First-principles data

## Al3AsS3 (Cmc2_1)
r2SCAN+rVV10 results
mass density: 2.70 g/cm³
energy above the convex hull of competing phases: 35 meV/atom
E_coh: 4.40 eV/atom

## Rh2Ge3Te3 (P-1)
r2SCAN+rVV10 results
mass density: 7.37 g/cm³
energy above the convex hull of competing phases: 103 meV/atom
E_coh: 4.24 eV/atom
density of states at the Fermi energy: 0.08 per eV per atom

## SbO2(NO3) (P21/c)
rev-vdW-DF2 results
mass density: 3.78 g/cm³
energy above the convex hull of competing phases: 29 meV/atom

## Fe2CoNi3 (P4/mmm)
r²SCAN results
mass density: 8.63 g/cm³
E_coh: 4.73 eV/atom
density of states at the Fermi energy: 0.706 per eV per atom

## Cu12Co2Te13 (P1)
r²SCAN results
mass density: 6.39 g/cm³
energy above the convex hull of competing phases: 93 meV/atom
E_coh: 3.19 eV/atom
density of states at the Fermi energy: 0.23 per eV per atom

## Y2AuAl (Fm-3m)
r²SCAN results
mass density: 7.03 g/cm³
E_coh: 4.44 eV/atom
density of states at the Fermi energy: 0.528 per eV per atom

## Ca3Sn2Se2S3 (I4/mmm)
r2SCAN+rVV10 results
mass density: 4.12 g/cm³
energy above the convex hull of competing phases: 66 meV/atom
E_coh: 4.44 eV/atom

## SrZnSi (P6_3/mmc)
r²SCAN results
mass density: 4.19 g/cm³
energy above the convex hull of competing phases: 13 meV/atom
E_coh: 3.15 eV/atom
density of states at the Fermi energy: 0.26 per eV per atom
experiment: SrZnSi (Ni2In type, P63/mmc): density = 4.13 g/cm³ (direct density measurement)

## NaSr2Si2PN6 (P2_1/c)
GGA-PBEsol results
mass density: 3.88 g/cm³
energy above the convex hull of competing phases: 62 meV/atom

## K2GdBr5 (Pnma)
r²SCAN results
mass density: 4.15 g/cm³
energy above the convex hull of competing phases: -37 meV/atom
E_coh: 3.65 eV/atom

## Ba8Hf3Ta4O24 (P-3m1)
r²SCAN results
mass density: 8.08 g/cm³
energy above the convex hull of competing phases: -3 meV/atom
E_coh: 6.92 eV/atom

## BaSr8In12Se15 (P31m)
r2SCAN+rVV10 results
mass density: 5.30 g/cm³
energy above the convex hull of competing phases: 56 meV/atom
E_coh: 3.86 eV/atom

## Mn2Ni2Sn3 (Pnma)
r²SCAN results
mass density: 8.05 g/cm³
energy above the convex hull of competing phases: 87 meV/atom
E_coh: 3.73 eV/atom
density of states at the Fermi energy: 0.56 per eV per atom

## Fe5O6 (P1)
r2SCAN+U+rVV10 results
mass density: 5.38 g/cm³
energy above the convex hull of competing phases: 84 meV/atom

## Sr2VO3N (P2_1/c)
r²SCAN results
mass density: 4.49 g/cm³
E_coh: 5.74 eV/atom

## 2H-stannic sulfide
r2SCAN+rVV10 results
mass density: 4.39 g/cm³
energy above the convex hull of competing phases: -86 meV/atom
E_coh: 3.73 eV/atom
experiment: density = 4.5 g/cm³ (berndtite, synthetic), cohesive energy = 3.49 eV per atom (heats of formation)